Computed values

short-circuited Mo(111)/wurtzite AlN(0001)/Mo(111) capacitor, t_FE = 8 cation layers, Mo (bcc) strained to the FE, abrupt interfaces, single domain; RPBE on r2SCAN+rVV10 geometries (remark: the same calculation in HSE06 missed its lab check; an electrode reconstructed); n-type Schottky barrier with polarisation pointing away from the interface: 2.42 eV; n-type Schottky barrier with polarisation pointing towards the interface: 2.41 eV; E_F − E_V at the interface that the polarisation points away from: 1.92 eV; hole injection barrier at the electrode to which the polarization points: 1.93 eV